Computed values

- O interstitial in amorphous In-Ga-Zn-O (In:Ga:Zn = 5:1:3), at a site where it rests at charge 0 as a peroxide ion, with O bonded to Ga at 1.92 Å, In at 2.46 Å, In at 2.61 Å, and O bonded to Zn at 2.11 Å, In at 2.15 Å: HSE06 hybrid DFT (remark: a learned potential made the glass; not checked against measurements, and a related check on crystals missed; a single hole may be bound too weakly; one site in one model) effective electron correlation energy (U) -0.33 eV
- formation of TaF$_4$* and HF* from TaF$_5$* and H* on the nitrogen-terminated (10$\bar{1}$1) facet of ε-TaN: rev-vdW-DF2 (remark: this method missed its lab check; a lower path, on which other bonds change too, may exist; only an estimate, as no saddle converged; a reactant or product has no intact minimum) energy barrier measured from the isolated adsorbed reactants 2.94 eV
- conversion of CH$_3$C(O)OOH and GeH(GeH$_3$)$_3$ to CH$_3$COOH and Ge(OH)(GeH$_3$)$_3$ in an aqueous medium, purely implicit solvation in pure water, undissociated molecules at 1 M: DLPNO-CCSD(T)/CBS//B3LYP-D4 plus ωB97M-V/SMD solvation (remark: checked against only a few measurements) Gibbs free energy of reaction at 25 °C -358.4 kJ/mol
- gas-phase ion-pair formation e⁻ + SiHEt → SiEt⁺ + H⁻ + e⁻: B2GP-PLYP-D3(BJ)//ωB97X-D3(BJ) (remark: not checked against measurements) 0 K thermochemical limit for the reaction 9.34 eV